1. Al3CuTi4 (space group #160): PET-OMAD-S (machine-learned potential) lowest zone-centre optic mode frequency (negative when imaginary) 39.87 cm⁻¹
2. GaCu2Zr (space group #225), (110) slab, 4.3 Å film: HSE06 electronic DOS in a window of about ±0.2 eV centered on the Fermi energy 0.585 states/eV per atom
3. AlCuCr (space group #129), (001) slab, 8.4 Å film: PBEsol surface formation energy 1.99 J/m^2
4. GaB2P3 (space group Cm), S substituting for P (site 2 of 6), 1 in 12: r²SCAN substitution energy E_sub 1.31 eV
5. B4AlSbP2As2 (space group #44): r²SCAN volumetric mass density 4.466 g/cm^3, ⟨d_NN⟩ 2.066 Å, lattice constant a 3.298 Å, cell parameter along the b axis 18.62 Å, c-axis length 4.888 Å, mean nearest-neighbour (NN) distance of phosphorus for a coordination number of 2 1.965 Å
6. LaScC (space group Pmmn), (010) surface, 18.3 Å film: r²SCAN+SOC electron work function 2.66 eV
7. Rb2SrZn2SeS3 (space group Cm): revTPSS (remark: doubtful: it includes the strain energy of another functional's geometry) heat of formation -1.26 eV per atom
8. Ni2GeO4 (space group Fd-3m), Cu substituting for Ge, 1 in 8: r²SCAN+rVV10 (remark: doubtful) substitution energy E_sub 4.27 eV
9. Al3PtY4 (space group #25), neutral Al on the Pt site, 32-atom cell: HSE06 electronic DOS in a window of about ±0.4 eV centered on the Fermi energy 0.620 states/eV per atom
10. Cu4AgNi (space group #164), (11-20) slab, 7.8 Å film: vdW-DF-C09 electronic DOS in a window of about ±0.2 eV centered on the Fermi energy 0.511 states/eV per atom, spin polarization P close to the Fermi level -20.80 %, max. atomic spin moment m_s 0.413 μ_B
11. CaMgAl (space group C2/m), neutral Al vacancy, 36-atom cell: r²SCAN average outward relaxation of the first-neighbor shell around the defect 0.031 Å, maximum displacement of a host atom from its unrelaxed position 0.118 Å
12. Ni3Fe2Mn (space group #38), (010) slab, 5.2 Å film: HISS theoretical bandgap 0.00 eV